Relaxed structures from a DFT study of the reaction O-Zr(NMe2)3* + O → O-Zr(NMe2)2(NMeCH2)* + OH (hydrogen abstraction by a radical; following O-H* + Zr(NMe2)4 → O-Zr(NMe2)3* + HNMe2; the grafted Zr is bonded to one O and one OH of the surface) on α-cristobalite SiO2(101) with 4.9 single silanols per nm²

They can include metastable forms and reference structures, such as a clean host or a free molecule. Learned potentials proposed many of the starting structures, and made any amorphous part.

A slab (C6H32N3O64Si32Zr, net moment 1 μB), relaxed in r2SCAN+rVV10 with the first 40 atoms held:
138
Lattice="12.8567 0 0 -2.0524 12.6918 0 0 0 25" pbc="T T F"
H 7.08 2.814 6
H 3.353 5.987 6
H -0.375 9.16 6
H 8.755 12.333 6
H 1.73 0.184 6.474
H 10.859 3.357 6.474
H 7.132 6.53 6.474
H 3.405 9.703 6.474
O 5.86 1.102 7.332
O 2.133 4.275 7.332
O 11.262 7.448 7.332
O 7.535 10.621 7.332
Si 6.589 2.542 7.355
Si 2.862 5.715 7.355
Si -0.866 8.888 7.355
Si 8.264 12.061 7.355
Si 2.254 0.295 7.843
O 9.267 0.518 7.774
Si 11.383 3.467 7.843
O 5.539 3.691 7.774
Si 7.656 6.64 7.843
O 1.812 6.864 7.774
Si 3.929 9.813 7.843
O 10.941 10.037 7.774
O 0 2.816 7.898
O 9.129 5.989 7.898
O 5.402 9.162 7.898
O 1.675 12.335 7.898
Si 5.232 0.017 8.345
O 2.383 1.84 8.29
Si 1.505 3.19 8.345
O 11.512 5.013 8.29
Si 10.634 6.363 8.345
O 7.785 8.186 8.29
Si 6.907 9.536 8.345
O 4.058 11.358 8.29
O 7.806 2.577 8.414
O 4.078 5.75 8.414
O 0.351 8.923 8.414
O 9.481 12.096 8.414
Si 9.1 1.72 8.845
Si 5.381 4.894 8.85
O 10.409 2.668 8.867
O 6.681 5.852 8.861
Si 1.65 8.066 8.856
O 2.955 9.017 8.863
Si 10.778 11.238 8.853
O -0.776 12.191 8.865
O 5.307 0.666 9.809
O 10.664 6.992 9.829
O 6.894 10.188 9.827
O 1.543 3.752 9.867
O 8.86 1.142 10.335
O 5.211 4.328 10.346
O 1.456 7.504 10.358
O 10.545 10.679 10.351
O 1.742 11.685 11.137
Si 4.545 0.423 11.203
O 9.232 5.283 11.225
O 5.487 8.488 11.241
O 0.052 2.138 11.325
Si 0.924 3.512 11.341
Si 10.004 6.708 11.267
Si 6.256 9.909 11.279
O 3.562 1.659 11.472
O 8.969 7.897 11.617
O -0.052 4.766 11.656
O 5.211 11.078 11.695
Si 9.353 1.32 11.86
Si 5.656 4.526 11.889
Si 1.927 7.745 11.893
Si 11.054 10.839 11.88
O 10.805 0.646 12.049
O -0.321 10.245 12.042
O 7.137 3.921 12.145
O 3.393 7.112 12.138
O 9.503 2.872 12.279
O 5.771 6.09 12.287
O 2.048 9.307 12.261
Si 1.213 10.7 12.337
O -1.735 12.39 12.344
O 5.698 0.45 12.363
Si 12.329 1.071 12.382
Si 8.689 4.267 12.373
O 11.16 6.711 12.396
Si 4.94 7.468 12.385
O 7.444 9.924 12.378
O 2.023 3.432 12.524
Si 8.747 9.038 12.745
Si 4.962 12.282 12.736
O 8.303 0.551 12.826
Si 3.42 2.612 12.801
O 4.599 3.742 12.8
Si -0.34 5.906 12.764
O 10.032 10.015 12.837
O 0.879 6.961 12.85
O 1.42 11.458 13.714
O 8.937 4.961 13.832
O 5.143 8.176 13.843
O 12.431 1.783 13.856
O 3.489 1.72 14.104
H 9.856 4.957 14.134
O -0.672 5.2 14.2
H 6.051 8.184 14.175
O 8.391 8.33 14.171
O 4.535 11.718 14.224
H 6.203 2.492 14.26
H 8.691 7.421 14.287
H -0.229 4.36 14.36
H 4.543 10.764 14.376
H 11.896 1.381 14.545
H -0.928 11.99 14.924
Zr 4.381 0.002 15.089
C 6.421 2.34 15.307
H 2.166 1.307 15.605
H 7.161 2.967 15.794
H 0.881 10.04 15.769
N 5.73 1.414 15.998
C -0.85 12.246 15.979
N 2.329 0.477 16.176
H 0.264 0.008 16.321
H 2.211 9.007 16.285
N 2.603 11.076 16.382
C 1.691 9.954 16.493
H -0.682 11.339 16.556
H 4.227 9.842 16.903
H 4.561 11.576 16.981
C 3.797 10.821 17.165
C 6.056 1.379 17.42
H 1.255 9.863 17.501
C 2.468 0.871 17.583
H 7.118 1.154 17.585
H 3.213 1.661 17.665
H 5.466 0.623 17.937
H 5.846 2.352 17.879
H 1.518 1.23 17.995
H 2.802 0.009 18.162
H 3.597 10.795 18.249

A slab (C6H32N3O64Si32Zr, net moment 1 μB), relaxed in r2SCAN+rVV10 with the first 40 atoms held:
138
Lattice="12.8567 0 0 -2.0524 12.6918 0 0 0 25" pbc="T T F"
H 7.08 2.814 6
H 3.353 5.987 6
H -0.375 9.16 6
H 8.755 12.333 6
H 1.73 0.184 6.474
H 10.859 3.357 6.474
H 7.132 6.53 6.474
H 3.405 9.703 6.474
O 5.86 1.102 7.332
O 2.133 4.275 7.332
O 11.262 7.448 7.332
O 7.535 10.621 7.332
Si 6.589 2.542 7.355
Si 2.862 5.715 7.355
Si -0.866 8.888 7.355
Si 8.264 12.061 7.355
Si 2.254 0.295 7.843
O 9.267 0.518 7.774
Si 11.383 3.467 7.843
O 5.539 3.691 7.774
Si 7.656 6.64 7.843
O 1.812 6.864 7.774
Si 3.929 9.813 7.843
O 10.941 10.037 7.774
O 0 2.816 7.898
O 9.129 5.989 7.898
O 5.402 9.162 7.898
O 1.675 12.335 7.898
Si 5.232 0.017 8.345
O 2.383 1.84 8.29
Si 1.505 3.19 8.345
O 11.512 5.013 8.29
Si 10.634 6.363 8.345
O 7.785 8.186 8.29
Si 6.907 9.536 8.345
O 4.058 11.358 8.29
O 7.806 2.577 8.414
O 4.078 5.75 8.414
O 0.351 8.923 8.414
O 9.481 12.096 8.414
Si 9.102 1.719 8.848
O 10.409 2.67 8.866
Si 5.38 4.893 8.854
O 6.682 5.848 8.863
Si 1.65 8.066 8.855
O 2.955 9.018 8.863
Si 10.78 11.237 8.853
O -0.778 12.197 8.864
O 5.267 0.676 9.809
O 1.527 3.793 9.846
O 10.659 6.999 9.826
O 6.911 10.182 9.825
O 8.882 1.142 10.341
O 5.199 4.337 10.36
O 1.458 7.496 10.355
O 10.582 10.664 10.35
Si 4.57 0.412 11.235
O 9.254 5.296 11.245
O 5.509 8.476 11.24
O 1.75 11.685 11.183
O 0.049 2.175 11.308
Si 0.876 3.569 11.301
Si 10.001 6.734 11.269
Si 6.263 9.909 11.273
O 3.558 1.631 11.548
O -0.111 4.801 11.632
O 8.961 7.922 11.61
O 5.21 11.08 11.647
Si 9.376 1.314 11.871
Si 5.683 4.524 11.896
Si 1.941 7.731 11.887
Si 11.082 10.84 11.882
O 10.842 0.668 12.063
O 7.16 3.924 12.124
O 3.408 7.095 12.12
O -0.297 10.251 12.095
O 9.514 2.869 12.284
O 5.774 6.08 12.321
O 2.072 9.289 12.256
O -1.694 12.405 12.297
O 5.746 0.461 12.35
Si 12.369 1.082 12.37
O 2.025 3.545 12.446
Si 8.71 4.267 12.383
O 11.162 6.776 12.395
Si 4.949 7.467 12.386
O 7.441 9.943 12.38
Si 1.247 10.683 12.381
Si 3.382 2.709 12.742
Si 8.749 9.062 12.745
Si 4.983 12.26 12.729
O 8.341 0.511 12.821
O 4.642 3.711 12.828
Si -0.362 5.938 12.761
O 0.896 6.945 12.847
O 10.036 10.039 12.829
O -0.278 1.785 13.835
O 8.937 4.957 13.843
O 5.135 8.192 13.838
O 1.511 11.404 13.769
O 3.275 1.917 14.164
H 9.844 4.93 14.178
O -0.713 5.23 14.187
H 6.034 8.188 14.194
O 8.392 8.359 14.17
O 4.586 11.605 14.181
H 8.747 7.478 14.33
H 4.655 10.648 14.291
H -0.252 4.411 14.395
H 2.4 1.735 14.523
H 12.453 1.222 14.605
H -0.8 12.182 14.837
Zr 2.381 12.287 15.404
H 7.703 0.636 15.461
C 7.057 1.429 15.8
H 5.11 3.214 15.932
C -0.77 12.268 15.926
N 5.734 1.188 15.999
H 7.465 2.414 15.997
H 1.265 9.657 16.135
H 0.561 0.353 16.249
H 2.706 8.629 16.186
H -1.149 11.32 16.343
N 0.565 12.572 16.374
N 3.055 10.695 16.493
C 5.046 2.341 16.591
C 2.227 9.513 16.634
H 3.989 2.126 16.747
H 4.906 9.699 16.75
H 4.932 11.454 17.04
C 4.332 10.55 17.155
H 5.496 2.599 17.556
H 2.029 9.281 17.691
C 0.632 12.672 17.82
H 3.716 0.127 18.153
H 2.094 0.828 18.2
H 4.208 10.363 18.232
H 0.256 11.761 18.309

A slab (C6H32N3O64Si32Zr, net moment 1 μB), relaxed in r2SCAN+rVV10 with the first 40 atoms held:
138
Lattice="12.8567 0 0 -2.0524 12.6918 0 0 0 25" pbc="T T F"
H 7.08 2.814 6
H 3.353 5.987 6
H -0.375 9.16 6
H 8.755 12.333 6
H 1.73 0.184 6.474
H 10.859 3.357 6.474
H 7.132 6.53 6.474
H 3.405 9.703 6.474
O 5.86 1.102 7.332
O 2.133 4.275 7.332
O 11.262 7.448 7.332
O 7.535 10.621 7.332
Si 6.589 2.542 7.355
Si 2.862 5.715 7.355
Si -0.866 8.888 7.355
Si 8.264 12.061 7.355
Si 2.254 0.295 7.843
O 9.267 0.518 7.774
Si 11.383 3.467 7.843
O 5.539 3.691 7.774
Si 7.656 6.64 7.843
O 1.812 6.864 7.774
Si 3.929 9.813 7.843
O 10.941 10.037 7.774
O 0 2.816 7.898
O 9.129 5.989 7.898
O 5.402 9.162 7.898
O 1.675 12.335 7.898
Si 5.232 0.017 8.345
O 2.383 1.84 8.29
Si 1.505 3.19 8.345
O 11.512 5.013 8.29
Si 10.634 6.363 8.345
O 7.785 8.186 8.29
Si 6.907 9.536 8.345
O 4.058 11.358 8.29
O 7.806 2.577 8.414
O 4.078 5.75 8.414
O 0.351 8.923 8.414
O 9.481 12.096 8.414
Si 9.107 1.72 8.852
O 10.407 2.677 8.864
Si 5.378 4.892 8.856
O 6.681 5.848 8.863
Si 1.65 8.063 8.852
O 2.952 9.02 8.863
Si 10.781 11.237 8.854
O -0.776 12.195 8.863
O 5.223 0.668 9.824
O 1.514 3.846 9.813
O 10.649 7.002 9.826
O 6.933 10.188 9.819
O 1.464 7.462 10.339
O 8.933 1.144 10.355
O 5.196 4.334 10.364
O 10.589 10.662 10.352
O 0.072 2.185 11.248
O 5.464 8.521 11.213
Si 4.547 0.449 11.275
Si 0.846 3.609 11.255
O 9.191 5.352 11.257
Si 9.978 6.769 11.269
Si 6.252 9.935 11.25
O 1.707 11.731 11.257
O 3.562 1.676 11.632
O -0.182 4.813 11.581
O 8.961 7.98 11.599
O 5.221 11.135 11.582
Si 9.404 1.358 11.891
Si 5.659 4.555 11.902
Si 1.928 7.708 11.872
Si 11.075 10.871 11.886
O 3.401 7.101 12.145
O -0.32 10.25 12.132
O 10.876 0.769 12.17
O 7.127 3.94 12.167
O 2.051 9.276 12.198
O 9.492 2.923 12.273
O 5.786 6.123 12.272
O -1.667 12.441 12.251
O 5.75 0.468 12.37
Si 12.432 1.135 12.388
O 2.012 3.661 12.365
Si 8.677 4.31 12.394
O 11.135 6.794 12.401
Si 4.944 7.496 12.363
O 7.404 9.964 12.385
Si 1.23 10.66 12.397
Si -0.394 5.93 12.738
Si 8.732 9.108 12.741
Si 5.004 12.281 12.697
O 8.347 0.549 12.823
Si 3.324 2.802 12.783
O 0.875 6.928 12.827
O 10.003 10.102 12.832
O 4.608 3.79 12.862
O 5.178 8.222 13.811
O 1.548 11.272 13.83
O -0.169 1.807 13.851
O 8.917 4.982 13.86
H 6.09 8.191 14.137
O 4.662 11.536 14.133
H 0.75 1.794 14.163
O 2.946 2.115 14.19
H 9.83 4.956 14.179
O -0.735 5.2 14.155
O 8.367 8.393 14.161
H 4.891 10.598 14.207
H -0.332 4.341 14.321
H 8.758 7.531 14.337
H 6.515 2.1 14.625
H 3.524 2.169 15.01
H -0.274 12.525 15.2
H 7.382 0.768 15.41
Zr 2.561 11.664 15.53
C 6.627 1.535 15.56
H 3.416 8.056 15.847
H 1.87 8.915 15.938
N 5.36 0.948 15.992
H 6.998 2.229 16.322
C -0.347 12.256 16.256
C 2.859 8.822 16.401
H 5.511 9.304 16.44
N 3.55 10.099 16.386
H -1.161 11.524 16.36
C 4.496 1.875 16.519
N 0.91 11.712 16.732
H 1.408 0.465 16.816
H 4.889 2.85 16.8
H 5.361 11.007 16.92
C 4.871 10.031 16.964
H 3.629 1.503 17.052
H 2.705 8.46 17.428
H 4.835 9.723 18.019
C 0.815 11.269 18.106
H 0.022 10.518 18.232
H 1.759 10.829 18.431
H 0.579 12.104 18.783

A slab (C6H32N3O64Si32Zr, net moment 1 μB), relaxed in r2SCAN+rVV10 with the first 40 atoms held:
138
Lattice="12.8567 0 0 -2.0524 12.6918 0 0 0 25" pbc="T T F"
H 7.08 2.814 6
H 3.353 5.987 6
H -0.375 9.16 6
H 8.755 12.333 6
H 1.73 0.184 6.474
H 10.859 3.357 6.474
H 7.132 6.53 6.474
H 3.405 9.703 6.474
O 5.86 1.102 7.332
O 2.133 4.275 7.332
O 11.262 7.448 7.332
O 7.535 10.621 7.332
Si 6.589 2.542 7.355
Si 2.862 5.715 7.355
Si -0.866 8.888 7.355
Si 8.264 12.061 7.355
Si 2.254 0.295 7.843
O 9.267 0.518 7.774
Si 11.383 3.467 7.843
O 5.539 3.691 7.774
Si 7.656 6.64 7.843
O 1.812 6.864 7.774
Si 3.929 9.813 7.843
O 10.941 10.037 7.774
O 0 2.816 7.898
O 9.129 5.989 7.898
O 5.402 9.162 7.898
O 1.675 12.335 7.898
Si 5.232 0.017 8.345
O 2.383 1.84 8.29
Si 1.505 3.19 8.345
O 11.512 5.013 8.29
Si 10.634 6.363 8.345
O 7.785 8.186 8.29
Si 6.907 9.536 8.345
O 4.058 11.358 8.29
O 7.806 2.577 8.414
O 4.078 5.75 8.414
O 0.351 8.923 8.414
O 9.481 12.096 8.414
Si 9.106 1.72 8.851
O 10.407 2.676 8.865
Si 5.379 4.893 8.852
O 6.68 5.849 8.863
Si 1.651 8.063 8.851
O 2.952 9.02 8.863
Si 10.78 11.238 8.853
O -0.776 12.194 8.863
O 5.226 0.688 9.814
O 1.528 3.822 9.827
O 10.658 6.998 9.826
O 6.917 10.185 9.824
O 1.468 7.453 10.335
O 10.579 10.662 10.35
O 8.924 1.141 10.351
O 5.201 4.323 10.353
O 0.073 2.158 11.249
O 9.209 5.33 11.247
O 5.491 8.497 11.231
O 1.73 11.698 11.185
Si 4.552 0.427 11.257
Si 0.862 3.574 11.271
Si 9.994 6.748 11.268
Si 6.269 9.914 11.272
O -0.157 4.787 11.599
O 8.974 7.953 11.605
O 3.558 1.629 11.665
O 5.233 11.094 11.657
Si 9.407 1.346 11.884
Si 5.672 4.532 11.888
Si 1.943 7.69 11.866
Si 11.085 10.854 11.879
O 10.874 0.734 12.141
O 7.141 3.912 12.146
O 3.416 7.078 12.132
O -0.303 10.234 12.087
O 2.069 9.258 12.189
O 5.756 0.437 12.346
O 9.514 2.908 12.271
O 5.803 6.096 12.269
Si 1.247 10.646 12.338
O -1.66 12.419 12.266
Si 12.424 1.108 12.384
O 2.007 3.596 12.408
Si 8.688 4.29 12.382
O 11.152 6.769 12.398
Si 4.958 7.467 12.371
O 7.438 9.946 12.388
Si -0.375 5.913 12.744
Si 8.759 9.082 12.748
Si 5.011 12.277 12.729
O 8.349 0.555 12.826
Si 3.341 2.766 12.813
O 4.619 3.765 12.837
O 0.892 6.914 12.826
O 10.035 10.068 12.835
O 8.916 4.967 13.85
O 5.178 8.169 13.83
O 1.564 11.305 13.75
O -0.213 1.784 13.851
H 6.18 1.968 14.136
H 0.68 1.725 14.219
H 9.825 4.933 14.179
O -0.717 5.199 14.169
H 6.089 8.149 14.159
O 8.401 8.368 14.17
O 4.654 11.634 14.209
O 3.028 2.141 14.262
H -0.3 4.35 14.348
H 8.774 7.496 14.333
H 4.894 10.709 14.36
H 3.751 1.826 14.882
H -0.457 12.391 14.85
C 6.26 1.874 15.216
H 7.198 1.358 15.454
Zr 2.456 11.736 15.496
H 6.315 2.883 15.637
H 1.735 8.997 15.741
N 5.096 1.174 15.759
H 3.271 8.116 15.758
H -1.339 11.322 15.95
C -0.596 12.132 15.901
C 2.679 8.876 16.284
H 1.021 0.31 16.417
N 3.388 10.142 16.366
N 0.663 11.732 16.494
H 5.318 9.304 16.588
C 5.189 0.914 17.104
C 4.645 10.033 17.068
H 5.155 10.999 17.096
H 2.433 8.488 17.284
H 6.112 1.133 17.634
H 4.277 0.803 17.68
H -0.224 10.475 17.943
C 0.496 11.304 17.866
H 4.503 9.7 18.106
H 1.447 10.969 18.283
H 0.115 12.12 18.501
